F1 In2 La6 N1 (#225), Ge atom occupying an In lattice site, site fraction 1/8 | rev-vdW-DF2 | DOS within ~0.4 eV of EF 0.673 states/eV per atom
As1 Co3 O8 (#166), neutral missing As atom, supercell of 48 atoms | N12 | DOS within ~0.4 eV of EF 0.635 states/eV per atom | spin polarisation of the electronic states near the Fermi level -53.01 % | M_tot per cell 13 Bohr magnetons | largest local magnetic moment (spin contribution) 0.619 Bohr magnetons
rock-salt HfC, Ni atom occupying a Hf lattice site, site fraction 1/16 | r2SCAN | DOS within ~0.4 eV of EF 0.170 states/eV per atom
Hf2 S1(11-20) slab (#194), t_film = 8.4 Å | PET-OMat-S (machine-learned potential) | surface energy γ 1.74 J m-2
Al1 Ca4 Ga1 Ir2 Rh2 (#5) | r²SCAN-L | DOS within ~0.4 eV of EF 0.466 states/eV per atom
Au5 Bi1 S4(100) slab (#2), t_film = 8.1 Å | HSE06 | calculated direct band gap 1.625 eV
15R-SiC, O atom occupying a C lattice site (site 2 of 5), site fraction 1/35 | HSE06 (remark: doubtful: it includes the strain energy of another functional's geometry) | substitutional energy 0.82 eV
Al6 Co1 Cu2 Ru1 (#156), neutral H interstitial, supercell of 30 atoms | PBEsol | DOS within ~0.4 eV of EF 0.333 states/eV per atom
rhombohedral Ni3C | HSE06 | calculated band gap Eg 0.00 eV
CrB-type MnB(100) slab, t_film = 4.4 Å | PBEsol | magnetic moment per atom 1.04 μB per atom
Hf2 Sc1 Zn9 (#12) | PBEsol | Debye temperature ΘD from the average sound velocity 341.5 K
Mg1 Ni1 Sc1 (#123) | PBEsol | E_form -0.24 eV/atom
Ge1 In2 Te1(110) slab (#122), t_film = 6.8 Å | PET-OMat-S+D3(BJ) (machine-learned potential) | surface energy γ 0.50 J m-2
HfTi3C2 (P-3m1), Mn substituting for Hf, 25% Mn | r2SCAN | DOS within ~0.4 eV of EF 0.725 states/eV per atom | spin polarisation of the electronic states near the Fermi level 0.10 % | M_tot per cell 3.079 Bohr magnetons | largest local magnetic moment (spin contribution) 2.750 Bohr magnetons
La5 Sb8 Y3 (#166), neutral Y-on-La antisite defect (site 1 of 3), pure-element reservoirs, 32-atom supercell | r2SCAN | E_f 0.16 eV
As1 Cd1 H1 K2 (#11), Ga atom occupying a Cd lattice site, site fraction 1/8 | r2SCAN | substitutional energy 0.78 eV